Simulation summary

## Ag<sub>2</sub>LiSbSe<sub>4</sub> (space group I-4, #82), gold at the silver position (site 2 of 2), 1 out of 8
evGW0@r2SCAN results
calculated gap between filled and empty levels: 0.769 eV

## In2BiSbTe4 (space group P2/m), I substituting for Te (next to 2 Bi, 3 In and 1 Sb), 1 in 16
HSE06 results
calculated gap between filled and empty levels: 0.000 eV

## niobium tetratelluride (space group C2/c, #15), hafnium at the niobium position, 1 out of 6
HSE06 results
calculated gap between filled and empty levels: 0.000 eV

## As<sub>2</sub>SeTe<sub>2</sub>, neutral arsenic-on-selenium antisite in a sheet, cell size N<sub>atoms</sub> = 60
HSE06 results
calculated gap between filled and empty levels: 0.000 eV

## In<sub>7</sub>P<sub>6</sub>Sb (space group P1, #1), neutral phosphorus-site vacancy (site 1 of 6), cell size N<sub>atoms</sub> = 28
HSE06 results
calculated gap between filled and empty levels: 0.000 eV

## InPb2I5 (space group Fmmm), neutral I-on-Pb antisite (site 2 of 2), 32-atom cell
HSE06 results
calculated gap between filled and empty levels: 0.000 eV

## BeCu<sub>2</sub>GeTe<sub>4</sub> (space group I-4, #82), neutral fluorine interstitial, cell size N<sub>atoms</sub> = 40
LDA results
calculated gap between filled and empty levels: 0.000 eV

## CaTiO3 (space group R-3), neutral Ca-on-Ti antisite, 40-atom cell
HSE12s results
calculated gap between filled and empty levels: 2.795 eV
net spin moment of the cell: 2 μB
largest spin moment on one atom: 0.577 μB

## vysotskite (PdS) (space group P42/m), Cr substituting for Pd (site 2 of 3), 1 in 16
PBEsol results
calculated gap between filled and empty levels: 0.000 eV

## RbGeVCl6 (space group P312), neutral Cl interstitial, 27-atom cell
HSEsol results
calculated gap between filled and empty levels: 0.750 eV
net spin moment of the cell: 5 μB
largest spin moment on one atom: 1.754 μB

## cubic yttrium sesquioxide (space group Ia-3, #206), ruthenium at the yttrium position (site 1 of 2), 1 out of 16
HSE06 results
calculated gap between filled and empty levels: 2.477 eV
net spin moment of the cell: 1 μB
largest spin moment on one atom: 0.886 μB

## Au<sub>2</sub>BaCaSb<sub>2</sub> (space group P-3m1, #164), neutral gold-site vacancy, cell size N<sub>atoms</sub> = 24
HSE06 results
calculated gap between filled and empty levels: 0.000 eV

## Ta6NbVC4 (space group P3m1), neutral V-on-Nb antisite, 48-atom cell
r2SCAN results
calculated gap between filled and empty levels: 0.000 eV

## RbLiO (space group Pnma), As substituting for O, 1 in 8
HISS results
calculated gap between filled and empty levels: 1.478 eV
net spin moment of the cell: 1 μB
largest spin moment on one atom: 0.461 μB

## In3GaAl3N7 (space group Cm), neutral N interstitial, 42-atom cell
PBEsol results
calculated gap between filled and empty levels: 0.166 eV

## chalcopyrite CuInS2 (space group I-42d)
AM05 results
calculated gap between filled and empty levels: 0.079 eV

## ScIn7N8 (space group C2/m), As substituting for N (site 1 of 4), 1 in 16
PBEsol results
calculated gap between filled and empty levels: 0.000 eV

## Br<sub>6</sub>Ca<sub>2</sub>Hg (space group C2/m, #12), neutral bromine-site vacancy (next to 1 Ca and 2 Hg), cell size N<sub>atoms</sub> = 27
rVV10 results
calculated gap between filled and empty levels: 0.000 eV

## Ni<sub>3</sub>Pb<sub>2</sub>S<sub>2</sub> (space group R-3m, #166), gallium at the nickel position, 1 out of 12
r2SCAN+rVV10 results
calculated gap between filled and empty levels: 0.000 eV

## Cd<sub>2</sub>HgS<sub>6</sub>Zn<sub>3</sub> (space group P3m1, #156), antimony at the sulfur position (next to 1 Hg and 3 Zn), 1 out of 18
HSE06 results
calculated gap between filled and empty levels: 0.000 eV

## yttrium selenide fluoride (space group P-6m2, #187), arsenic at the selenium position, 5.56% As-doped
PBEsol results
calculated gap between filled and empty levels: 0.000 eV

## Al<sub>2</sub>GaIn<sub>3</sub>Sb<sub>6</sub> (space group P2, #3), neutral indium-site vacancy (site 1 of 2), cell size N<sub>atoms</sub> = 24
LDA results
calculated gap between filled and empty levels: 0.000 eV

## As<sub>6</sub>BGa<sub>4</sub>In (space group P-4m2, #115), neutral boron-on-arsenic antisite (next to 2 Ga and 2 In), cell size N<sub>atoms</sub> = 24
PBEsol results
calculated gap between filled and empty levels: 0.000 eV

## F<sub>7</sub>FrY<sub>2</sub> (space group Cmmm, #65), neutral yttrium-site vacancy, cell size N<sub>atoms</sub> = 30
DD-RSH-CAM results
calculated gap between filled and empty levels: 6.689 eV
net spin moment of the cell: 3 μB
largest spin moment on one atom: 0.973 μB

## PtS<sub>3</sub>Se<sub>5</sub>Sn<sub>3</sub> (space group P3m1, #156)
PBEsol results
calculated gap between filled and empty levels: 0.165 eV

## silver aluminium oxide (space group P6<sub>3</sub>/mmc, #194), indium at the silver position, 25% In-doped
HSE06 results
calculated gap between filled and empty levels: 0.077 eV

## Cr<sub>3</sub>KS<sub>5</sub> (space group C2/m, #12), manganese at the chromium position (site 1 of 4), 1 out of 12
LDA results
remark: not the ground state
calculated gap between filled and empty levels: 0.143 eV

## In3AsSb2 (space group P-4m2), Sn substituting for In (site 3 of 4), 1 in 12
HSE06 results
calculated gap between filled and empty levels: 0.000 eV

## CuO<sub>6</sub>WZn<sub>2</sub> (space group P1, #1), neutral zinc-site vacancy (5-fold site), cell size N<sub>atoms</sub> = 30
PBE0 results
calculated gap between filled and empty levels: 2.312 eV
net spin moment of the cell: 1 μB
largest spin moment on one atom: 0.768 μB

## As<sub>2</sub>BiS<sub>4</sub> (space group P1, #1), tellurium at the arsenic position (site 4 of 4), 1 out of 8
DD-r2SCANH results
calculated gap between filled and empty levels: 0.957 eV
net spin moment of the cell: 1 μB
largest spin moment on one atom: 0.418 μB

## In7GaAs8 (space group I-4m2), Te substituting for As (next to 4 In), 1 in 16
HSE06 results
calculated gap between filled and empty levels: 0.000 eV

## Ga<sub>3</sub>In<sub>2</sub>P<sub>4</sub>Sb (space group Cm, #8)
GAM results
calculated gap between filled and empty levels: 0.000 eV